Computed values

* GaAlAs2 (space group P-4m2) in which C replaces 3.12% of the Al atoms (3.4×10²⁰ cm⁻³), ordered alloy, periodic dopants in charge state q = 0, undoped lattice parameters from r2SCAN, w/o SOC: TASK on r2SCAN geometries (remark: not checked against measurements) computed average energy above Ev of the dopant-induced gap band in the minority-spin channel 1.61 eV, computed minority-spin in-gap impurity band minimum (energy above the VBM) 1.26 eV, computed energy from the top of the valence band to the top of the minority-spin impurity band within the bandgap 1.72 eV, percentage occupancy of the spin-down (minority) impurity band in the gap 9 %, degree of localisation on C of the minority-spin impurity band in the gap 22 %, fraction of the minority-spin in-gap impurity band localized on the nearest neighbors of C 38 %
* the reaction Ru(acac)2(CO)2(g) + 3 [AlH(CH3)2]2(g) → RuAl6(s) + 2 CH3CCC(CH3)O(g) + 2 CO(g) + H2(g) + 10 CH3(g) + 2 CH4(g) + 2 H2O(g), acac: acetylacetonate: ωB97M(2) with measured sublimation enthalpies and rev-vdW-DF2's formation energy of the solid (remark: the same calculation in ωB97M-V missed its lab check) ΔH_298K for the reaction 21.30 eV
* VN [P-6m2, no. 187], interstitial indium diffusion: RPBE on r2SCAN geometries (remark: not checked against measurements) in-plane migration barrier, (001) plane 1.86 eV, Em (3D) 2.40 eV, highest saddle-point energy along the In diffusion path relative to bulk In 16.95 eV
* cubic InP [F-43m, no. 216], platinum interstitial defect, neutral charge state: PBEsol (partly with r2SCAN force constants) + T-matrix and Boltzmann transport (remark: the same calculation in r2SCAN missed its lab check; from a small supercell, whose images affect the defect strongly; rough, as an atom is too loosely held to be harmonic) defect density required to reduce the lattice thermal conductivity by 10% at 300 K 9.3e+17 cm^-3, defect density required to reduce the lattice thermal conductivity by 50% at 300 K 1.4e+19 cm^-3
* WO3 [P21/c, no. 14], substitutional strontium impurity at the tungsten site: DFT-HSE06 shortest Sr–O bond length, q = +4 2.39 angstrom, Δr(Sr) from the lattice site, q = +4 0.41 angstrom, shortest Sr–O bond length, q = +2 2.32 angstrom, Δr(Sr) from the lattice site, q = +2 0.38 angstrom, shortest Sr–O bond length, q = 0 2.31 angstrom, Δr(Sr) from the lattice site, q = 0 0.32 angstrom
* non-crystalline In-Ga oxide of metal composition In:Ga = 1:2, Ga atom (neighbours O at 1.85, 1.86, 1.89 and 1.91 Å; nearest metal Ga at 3.07 Å; 6.69 Å from the defect) at an O vacancy holding one H (charge 0; as H on metal; the missing O was bonded to 1 In and 2 Ga; nearest metals Ga at 1.7 Å, Ga at 1.9 Å, Ga at 3.0 Å, Ga at 3.2 Å and In at 3.3 Å): DFT-r2SCAN (remark: a learned potential made the glass; it may ionize in a larger cell; this form is never the stable one in HSE06) site-projected s spin magnetisation (PAW sphere) 0.008 electrons, np↑ − np↓ within the atomic PAW sphere 0.005 electrons, atomic d spin population ρd within the PAW radius 0.001 electrons
* La2Si2O7 glass, one Kr atom, at the top of the barrier in one periodic cell's bottleneck, closest contact 2.78 Å between Kr of the gas and O of the glass, opening centred 1.98 Å from the nearest atom of the undisturbed structure: r2SCAN+rVV10 (remark: a learned potential made the glass; bonds of the glass change; the gas only turns or shifts at the saddle; a lower path may be missing) highest harmonic vibrational wavenumber of the guest in the rigid glass 160 cm-1, harmonic wavenumber ν̃ of the 2nd highest guest mode in a rigid glass matrix 130 cm-1
* gaseous LaCl3(thf), name: trichloro(tetrahydrofuran)lanthanum: G0W0@ωB97X-D3(BJ)//ωB97X-D3(BJ) (remark: not checked against measurements) EB of occupied level 1 (numbered from the HOMO, degenerate levels grouped) 10.8 eV, EB of occupied level 2 (numbered from the HOMO, degenerate levels grouped) 11.1 eV, EB of occupied level 3 (numbered from the HOMO, degenerate levels grouped) 11.5 eV, EB of occupied level 4 (numbered from the HOMO, degenerate levels grouped) 11.7 eV, EB of occupied level 5 (numbered from the HOMO, degenerate levels grouped) 12.1 eV, EB of occupied level 6 (numbered from the HOMO, degenerate levels grouped) 13.4 eV
* rutile GeO2, substitutional aluminum impurity at the germanium site complexed with a substitutional gallium impurity at the germanium site, charge 0, spin 1, about Cs symmetry, nucleus: O with 1 Ge at 1.95 Å, 1 Al at 2.00 Å and 1 Ga at 2.06 Å, with the most spin: DD-PBE0 on HSE06 geometries isotropic hyperfine parameter a for ¹⁷O -26.9 MHz, anisotropic part b of the ¹⁷O hyperfine interaction (A∥ = a_iso + 2b) -64.4 MHz, oxygen-17 quadrupole coupling constant (QCC) -12.6 MHz, spin density integrated over the atom's Voronoi cell 0.849 electrons
* subsurface N interstitial in Mo(100), 1.3 N atoms/nm², lowest-energy site 2.15–4.3 Å below the surface: rev-vdW-DF2 (remark: this method missed its lab check on pure metals; reference state: run without spin, though it may be magnetic) ΔE relative to on-surface N 2.57 eV
* aqueous cleavage of the Si-O bond of Si((CH2)3NH2)(OH)2-OSiH3 (a cluster model of a low-k film or a silane's monolayer) by acid hydrolysis with H3O⁺, extra explicit waters: 3, etchant: 1 M, mechanism: associative: PBE0-D3(BJ)/SMD//B3LYP-D4 (remark: this method missed its lab check) Gibbs energy change ΔG for forming the prereaction complex from the separated reactants at 25 °C -32.4 kJ mol⁻¹, G(first intermediate, adduct) − G(separated reactants) at 25 °C 27.6 kJ mol⁻¹, ΔG(IM2) relative to isolated reactants (adduct, T = 25 °C) 60.8 kJ mol⁻¹, ΔG of the product complex vs. separated reactants (25 °C) -15.3 kJ mol⁻¹
* the first transition state in the aqueous cleavage of the In-O bond of [In(OH)3-OSi(OH)3]⁻ (a cluster model of a silicate of In) by HF, 3 further explicit waters, etchant at 1 mol/L, a path on which the metal first binds the new group; at this point: In-F forms: B3LYP-D4/C-PCM absolute value of the imaginary frequency 95 cm-1
* Si2H6* → 2 SiH3* on Si-terminated NbSi2(10-12) with 3.9 N(CH3)2/nm² preadsorbed, in-plane cell area 1.53 nm²: r2SCAN+rVV10//rev-vdW-DF2 (remark: the same calculation in rev-vdW-DF2 missed its lab check on clean surfaces' barriers; the layer rearranges into a higher form than its reference, and a lower one may exist; an adsorbed state may be short-lived; an earlier saddle may be higher; the top lies below the separated reactants or products) activation energy from the adsorbed reactant -0.02 eV
* ScAl [Pm-3m, no. 221], interstitial boron diffusion: r2SCAN+rVV10 + harmonic transition-state theory on rescaled r2SCAN geometries and vibrations (remark: not checked against measurements; the whole cell distorts at a saddle, so it may depend much on the cell's size) log10 of the diffusion coefficient in m²/s at 100 °C -16.0, log10 of the diffusion coefficient in m²/s at 400 °C -11.7, log10 of the diffusion coefficient in m²/s at 800 °C -9.7, diffusion activation energy Q (from the slope of the Arrhenius plot at 400 °C) 0.71 eV, log10 of the diffusion pre-exponential factor D0 (m²/s) at 400 °C -6.4
* thermal ALD of Co on Co(0001) from CoCp2, then CH3CH(CH3)OH, doses: 10 Pa for 2 s then 100 Pa for 10 s, with 5 s purges: a mean-field microkinetic model on RPBE//rev-vdW-DF2 (worse than guessing on published processes) (remark: this model missed its lab check; the model has no sink for the precursor's carbon, so any that stays limits growth; saturation is unsure, as dense layers rebuild the surface; no growth of Co; that may be false, as this functional puts deposition too far uphill) net growth per cycle (GPC) of Co at 100 °C 0.00 atoms/nm², net growth per cycle (GPC) of Co at 200 °C 0.00 atoms/nm², net growth per cycle (GPC) of Co at 300 °C 0.00 atoms/nm², net growth per cycle (GPC) of Co at 400 °C 0.00 atoms/nm²
* PtAl2 [Fm-3m, no. 225], CaF2-type, (100) biaxial tension, equal in-plane strains, zero out-of-plane normal stress: DFT-r2SCAN (remark: past the first instability in r2SCAN) out-of-plane strain at 24% biaxial strain -13.8 %, out-of-plane strain at 26% biaxial strain -14.3 %, out-of-plane strain at 28% biaxial strain -14.6 %, out-of-plane strain at 30% biaxial strain -15.0 %